We ran r²SCAN+rVV10 on a C atom (in C12H29N3Ta; bonded to 2 H, N and C; one of 4 alike) of the adsorbed product of the step O-H* + Ta(NtBu)(NEt2)3 → O-Ta(NtBu)(NEt2)2* + HNEt2 on hydroxylated (001) surface of monoclinic HfO2 with 7.6 bridging OH groups per nm² (coverage 0.95 per nm²) (remark: the product may have lower forms) and found that its smallest bond length d(C–H) is 1.09 Å, its longest C–H bond is 1.10 Å, its bond length d(C-N) is 1.47 Å, its internuclear distance of the carbon-carbon bond is 1.52 Å and its height z (z = 0 at the top heavy atom of the adsorbate-free surface) is 3.9 Å.
We ran r²SCAN+rVV10 on a C atom (bonded to 3 H and Hf) of intact adsorbed HfCp2Me2 on surface of dried amorphous SiO2, with exposed Si atoms under strain and 1.4 free OH per square nanometre (coverage 0.69 per nm²) (remark: one small patch, and a learned potential made the glass; the surface is metastable, as it has a lower form; partly dissociated, with a bond stretched by over 18%; at best metastable, as a reacted form is lower) and found that its smallest bond length d(C–H) is 1.09 Å, its longest C–H bond is 1.10 Å, its bond length d(C-Hf) is 2.24 Å and its height z (z = 0 at the top heavy atom of the adsorbate-free surface) is 3.7 Å.
When a C atom (bonded to 2 H, N and C; one of 2 alike) of intact adsorbed HNEt2 on clean Ir(111) (coverage 0.98 per nm²) is calculated with r²SCAN+rVV10, the smallest bond length d(C–H) is 1.09 Å, the longest C–H bond is 1.10 Å, the bond length d(C-N) is 1.49 Å, the internuclear distance of the carbon-carbon bond is 1.52 Å and the height z (z = 0 at the top heavy atom of the adsorbate-free surface) is 3.0 Å.
We ran r²SCAN+rVV10 on a C atom (in C6H18N3Zr; bonded to 3 H and N; one of 6 alike) of the adsorbed product of the step O-H* + Zr(NMe2)4 → O-Zr(NMe2)3* + HNMe2 on hydroxylated β-Ga2O3(010) surface with 5.8 terminal and 5.8 bridging OH groups per nm² (coverage 0.73 per nm²) (remark: the product may have lower forms) and found that its smallest bond length d(C–H) is 1.09 Å, its longest C–H bond is 1.10 Å, its bond length d(C-N) is 1.44 Å and its height z (z = 0 at the top heavy atom of the adsorbate-free surface) is 3.1 Å.